| crystal | space group | method | calculated VBM–CBM gap [eV] |
|---|---|---|---|
| YNbN₂ | P6₃/mmc | HSE06 hybrid DFT | 0.34 |
| Al₂CS | Pna2₁ | DD-r2SCANH | 4.14 |
| alpha-Na₂Ti₃Cl₈ | - | r2SCAN+U | 2.08 |
| GaSi₂P | R3m | r2SCAN meta-GGA | 1.10 |
| Sr₄SnN₄ | P1̄ | r2SCAN+rVV10 | 1.03 |
| NaSr₄B₃N₆ | Im3̄m | HSE06 hybrid DFT | 3.11 |
| Mg₂HgSeS₂ | Cmc2₁ | DD-RSH-CAM with spin-orbit coupling | 3.36 |
| Tl₂Sn₂S₃ | C2/c | HSE06 hybrid DFT | 1.38 |